Simulation summary

Within PBEsol, Ni incorporated on the Zn sublattice (Ni_Zn) in magnesium cadmium zinc oxide (MgCdZnO₃) (space group No. 8) (1 out of 6) is found to have an a of 11.06 Å, a unit-cell parameter b of 3.344 Å, a c-axis length of 4.664 Å, a ⟨dNN⟩ (dopant site, 4-fold coordination) of 1.944 Å and a per-atom volume change ΔV/V0 of -0.227 %.

the Al₂NP(112̄0) surface (space group No. 160) (thickness t = 6.9 Å) was studied in HSE06+D3(BJ), where its calculated minimum direct energy gap equals 2.228 eV.

Within HSE06@PBE, the (11-20) surface of LuF3 (space group P-3m1) (7.7 Å film) is found to have a calculated minimum direct energy gap of 9.203 eV.

A neutral Sr-site vacancy (V_Sr) in strontium zinc antimonide (SrZn₂Sb₂) (space group No. 164) (30 atoms per supercell, pure elements as reference) was studied in PET-OMAD-S (machine-learned potential), where its formation energy equals 3.4 eV.

Within GW (G0W0 from PBE), lithium silver gold nitride (Li₇AgAuN₃) (space group No. 160) is found to have a calculated band-gap energy of 0.7 eV.

The (101) surface of FeGe2 (space group I4/mcm) (5.6 Å film) was studied in PBE (remark: not the ground state), where its magnetic moment per atom equals 0.5 μ_B/atom.

Mg incorporated on the Na sublattice (Mg_Na) in sodium scandium oxide (NaScO₂) (space group No. 166) (biaxial ε∥ = +4.5% on (0001), doping level 1/7) was studied in PBEsol, where its substitutional energy equals 1.1 eV.

Within r²SCAN+D3(BJ), Sb incorporated on the Se sublattice (Sb_Se) in 1T-hafnium diselenide (1 out of 18) is found to have an a of 3.754 Å, a c-axis length of 6.181 Å, a ⟨dNN⟩ (dopant site, 3-fold coordination) of 2.877 Å and a per-atom volume change ΔV/V0 of -0.620 %.